Simulation summary

With r²SCAN, we obtain for PrZn2P2 (P-3m1) a density of 5.63 g/cc, a formation energy ΔEcp relative to the most competing phases of 46 meV atom⁻¹ and an electronic density of states at the Fermi level N(EF) of 0.35 per eV per atom.

Calculations on Li₂Ag₅Cd₅ (C2/m, no. 12) with r²SCAN yield a ρel-ph (T = 300 K, lowest-resistivity direction) of 5.88 μΩ·cm.